Computed values

crystal & space group & system & theory & remark & result \\
\hline
Cr3Si-type Mo$_3$Si & - & Ga$_\text{Mo}$, 1 in 24 & r2SCAN-L & - & N(E) within ~0.4 eV of E$_F$ 0.509 states/eV per atom \\
SnGe11 & R3 & Si substituting for Sn, 1 in 4 & HSE06 & - & N(E) within ~0.4 eV of E$_F$ 0.015 states/eV per atom \\
Ni-Au-Zn compound NiAu$_2$Zn & P4/mmm, #123 & neutral V$_\text{Au}$, 32-atom cell & HSE12s & - & N(E) within ~0.4 eV of E$_F$ 0.261 states/eV per atom \\
FeCo$_2$S$_4$ (iron cobalt sulfide) & I4$_1$/amd, #141 & neutral V$_\text{S}$, 28-atom cell & rMS-RPBEl & - & N(E) within ~0.4 eV of E$_F$ 0.500 states/eV per atom; spin polarization P close to the Fermi level -17.25 %; cell spin magnetic moment 11.81 μ_B; largest local magnetic moment (spin contribution) 3.122 μ_B \\
Sc$_7$Ge$_2$Te$_2$ & Imm2, #44 & - & HSEsol & - & N(E) within ~0.4 eV of E$_F$ 0.628 states/eV per atom \\
TaRhCoZn & I-4m2 & - & SOGGA & - & N(E) within ~0.4 eV of E$_F$ 0.423 states/eV per atom \\
Cu$_3$BiS$_4$ (copper bismuth sulfide) & Pmn2$_1$, #31 & Sb$_\text{Bi}$, 1 in 4 & HISS & - & N(E) within ~0.4 eV of E$_F$ 0.336 states/eV per atom \\
Zr$_3$NbAl$_2$C$_2$ (zirconium niobium aluminum carbide) & P3m1, #156 & neutral Nb$_\text{Zr}$ (site 1 of 3), 32-atom cell & PBEsol & - & N(E) within ~0.4 eV of E$_F$ 0.403 states/eV per atom \\
Mn-Fe-Co compound MnFeCo$_2$ & I$\bar{4}$m2, #119 & Ni$_\text{Co}$ (site 2 of 2), 25% Ni & PBEsol & doubtful & N(E) within ~0.4 eV of E$_F$ 1.177 states/eV per atom; spin polarization P close to the Fermi level -25.48 %; cell spin magnetic moment 2.096 μ_B; largest local magnetic moment (spin contribution) 2.341 μ_B \\
Nb-Rh-Co compound NbRhCo$_4$ & F$\bar{4}$3m, #216 & neutral Co$_\text{Rh}$, 24-atom cell & PBEsol & - & N(E) within ~0.4 eV of E$_F$ 1.355 states/eV per atom; spin polarization P close to the Fermi level -54.88 %; cell spin magnetic moment 22.71 μ_B; largest local magnetic moment (spin contribution) 1.653 μ_B \\
V$_2$MoGe$_6$ (vanadium molybdenum germanide) & C222, #21 & neutral Vac$_\text{V}$, 36-atom cell & HSEsol & - & N(E) within ~0.4 eV of E$_F$ 0.317 states/eV per atom \\
TiV$_3$C$_2$P$_2$ & P3m1, #156 & As$_\text{P}$ (next to 3 Ti and 3 V), 1 in 8 & optB88-vdW & - & N(E) within ~0.4 eV of E$_F$ 0.406 states/eV per atom \\